Computed values

When Pb (P63/mmc) is measured, the bulk modulus is 46.63 GPa (hcp, high-pressure phase, extrapolated to zero pressure, diamond anvil XRD). GGA-PBEsol gives hcp Pb a bulk modulus of 48 GPa. rVV10 gives HfSn4S10 (C2/m, monoclinic) a bulk modulus of 36 GPa. MACE-MPA-0 (machine-learned potential) gives SrCaLa2Pt (P4/mmm, tetragonal) a bulk modulus of 32 GPa. HSE gives YScSb (P4/nmm, tetragonal) a bulk modulus of 75 GPa.